Simulation summary

N12 run on Hg5PbS3Se3 [P3m1] finished: volume = 29.0 Å³/atom
SOGGA run on Ca5Au4Mg [P4/mmm], uniaxial strain ε = -2.4% along [001] finished: volume = 23.8 Å³/atom
DFT-PBEsol run on La4PdPt3Si4 [C2], (001) in-plane biaxial strain of +1% finished: volume = 21.8 Å³/atom
DFT-r2SCAN run on NbRhNi2 [P4/mmm] finished: volume = 12.9 Å³/atom
PBEsol+D3(BJ)-ATM run on K4WO5 [I4], -1% biaxial strain in the (110) plane finished: volume = 16.2 Å³/atom
DFT-r2SCAN run on SrPtGa2Si [I4mm], at 5 GPa finished: volume = 18.8 Å³/atom
optB88-vdW run on SnSeTe [I212121] (remark: doubtful: it relaxed to a cell whose proportions differ from the given one's by over 8%) finished: volume = 34.8 Å³/atom
MACE-MPA-0 (machine-learned potential) run on Ti4Nb4W4CoCu3 [P-43m] finished: volume = 15.6 Å³/atom